Calculated properties

Si vacancy with N in place of C beside it near the interface of SiO2 on the polar faces of 4H-SiC, 3.2 Å from the SiO2/4H-SiC(0001) Si-face interface (interface 1), on the 4H-SiC side by HSE06 (remark: one site in one model) → spin-only total magnetic moment of the supercell, charge state -3 0.00 μB